| formula | space group | system | theory | remark | result |
|---|---|---|---|---|---|
| Ba₃Ag₂Sn₂(010) surface | #12 | t_film = 7.4 Å | DFT-HSE06 | - | calculated electronic band gap 0.0 eV |
| TaTi5Fe2 | P-4m2 | - | DFT-HSE06 | - | calculated electronic band gap 0.0 eV |
| Hg₂Zn₃Te₅ | #8 | point defect Hg_Te⁰ (site 3 of 5), 30-atom supercell, elemental reference states | PET-OMAD-S (machine-learned potential) | - | formation enthalpy 2.5 eV |
| MoVS₃Se | #25 | point defect S_Se⁰, 24-atom supercell, elemental reference states | vdW-DF2 | doubtful: it includes the strain energy of another functional's geometry | formation enthalpy -1.0 eV |
| erbium stannate pyrochlore | - | - | DFT-PBEsol | - | calculated largest energy gap near the Fermi level 0.711 eV; calculated ε(lowest unoccupied) − ε(highest occupied) 0.711 eV |
| Sr4Zn3Ga | Pmm2 | neutral Sr vacancy (next to 4 Ga and 3 Zn), 32-atom cell | DFT-r2SCAN | - | N(E) within ~0.4 eV of E_F 0.752 states/eV per atom |
| Fe₆Co | #139 | - | PET-OMat-S (machine-learned potential) | - | average volume per atom 11 Å3/atom |
| InGaS₂ | #8 | - | PET-OMat-S+D3(BJ) (machine-learned potential) | doubtful: it relaxed to a cell whose proportions differ from the given one's by over 8% | enthalpy of formation -0.6 eV/atom |
| LaNi2Ga | P63/mmc | - | r2SCAN+rVV10 | - | calculated electronic band gap 0.0 eV |
| FrCuF3 | I4/mcm | - | DFT-PBEsol | - | bulk elastic modulus 33 GPa |
| FePt₄ | #87 | - | r2SCAN-L | - | N(E) within ~0.2 eV of E_F 1.215 states/eV per atom; spin polarization around the Fermi energy -25.13 %; largest local magnetic moment (spin contribution) 3.208 Bohr magnetons |
| MgV₄S₈ | #216 | - | DFT-HSE06 | doubtful: it includes the strain energy of another functional's geometry | enthalpy of formation -1.2 eV/atom |
| Cd₂Mg₃ZnS₆ | #6 | - | PET-OMAD-S (machine-learned potential) | - | bulk elastic modulus 60 GPa |
| MgCoGe(100) surface | #129 | t_film = 5.8 Å | DFT-PBEsol | - | workfunction 4.2 eV |
| W₃ReSe₈ | #25 | - | GFN1-xTB (tight binding) | doubtful: it relaxed to a cell whose proportions differ from the given one's by over 8% | N(E) within ~0.4 eV of E_F 0.232 states/eV per atom |
| δ-Al₃Ni₂ | #164 | point defect Pt_Ni, site fraction 1/12 | DFT-r2SCAN | - | lattice parameter a 4.018 Å; c 4.904 Å; average bond length at the dopant site (11 nearest neighbors) 2.598 Å; change in average atomic volume 1.689 % |